Computed values

crystal & space group & system & method & result \\
\hline
thortveitite (Sc2Si2O7) & C2/m & at 3 GPa & AM05 & computed band gap 4.4 eV \\
Ga$_2$NP & R3m, rhombohedral & - & r²SCAN & density of states within about 0.2 eV of the Fermi level 0.061 states/eV per atom \\
Ga$_4$NAs$_3$ & Pmm2, orthorhombic & on the lattice of Ga4NP3 & r²SCAN & mean distance to the nearest neighbour 2.151 Å; mean distance from the As site to its 4 nearest neighbours 2.358 Å \\
CsKH2S2 & Pm & - & AFQMC & cohesive energy 2.967 eV/atom \\
LuBaTe$_2$ & P4/mmm, tetragonal & - & MACE-MPA-0 (machine-learned potential) & elastic constant C44 11.09 GPa; Poisson's ratio (Hill average) 0.292 \\
L21 Fe$_2$MnSi & - & +1.5% uniaxial strain along [001] & GGA-PBEsol & density 7.685 g/cm³; mean distance to the nearest neighbour 2.391 Å; shortest distance from Si to its first shell of neighbours 2.391 Å; longest distance from Si to its first shell of neighbours 2.391 Å; mean transverse strain -0.706 % \\
SnCu$_2$Sr & R$\bar{3}$m, rhombohedral & - & SCAN & formation energy -0.3 eV per atom \\
ottemannite (Sn$_2$S$_3$) & - & +1% uniaxial strain along [010] & GGA-PBEsol & lowest optical phonon at the zone centre (negative if imaginary) 32.14 cm⁻¹ \\